Computed values

With PET-MAD-S 1.6 (machine-learned potential), we obtain for an atomically thin sheet of TiSeTe an average in-plane Young's modulus of the sheet of 34.54 N/m.

With GGA-PBE, we obtain for an atomically thin sheet of HfSeTe an average in-plane Young's modulus of the sheet of 54.43 N/m.

With PET-OMat-S+D3(BJ) (machine-learned potential), we obtain for an atomically thin sheet of CdI$_{2}$ an average in-plane Young's modulus of the sheet of 23.51 N/m.

Calculations on an atomically thin sheet of Al$_{2}$SeS with GGA-PBEsol yield an average in-plane Young's modulus of the sheet of 75.56 N/m.

Calculations on a sheet of WS2 with RPBE yield an average in-plane Young's modulus of the sheet of 133.6 N/m.

With PET-OMat-S (machine-learned potential), we obtain for an atomically thin sheet of GaInSe$_{2}$ an average in-plane Young's modulus of the sheet of 50.12 N/m.

With GGA-PBEsol, we obtain for an atomically thin sheet of AlBN$_{2}$ an average in-plane Young's modulus of the sheet of 147.3 N/m.

Calculations on an atomically thin sheet of SnSe$_{2}$ with GGA-PBE yield an average in-plane Young's modulus of the sheet of 56.31 N/m.

With PW91, we obtain for an atomically thin sheet of PtSe$_{2}$ an average in-plane Young's modulus of the sheet of 66.35 N/m.

Calculations on an atomically thin sheet of PtSSe with MACE-MPA-0 (machine-learned potential) yield an average in-plane Young's modulus of the sheet of 49.71 N/m.

With PW91, we obtain for a sheet of WSe2 an average in-plane Young's modulus of the sheet of 114.7 N/m.

Calculations on an atomically thin sheet of MoSe$_{2}$ with PET-OMat-S (machine-learned potential) yield an average in-plane Young's modulus of the sheet of 92.92 N/m.

With GGA-PBE, we obtain for an atomically thin sheet of InBiSe$_{2}$Te an average in-plane Young's modulus of the sheet of 36.53 N/m.

Calculations on an atomically thin sheet of LiO$_{4}$Cl with GGA-PBEsol yield an average in-plane Young's modulus of the sheet of 23.64 N/m.

Calculations on an atomically thin sheet of MoS$_{2}$ with GFN1-xTB (tight binding) yield an average in-plane Young's modulus of the sheet of 78.86 N/m.

With PBE+D3, we obtain for a sheet of Bi2S3 an average in-plane Young's modulus of the sheet of 67.22 N/m.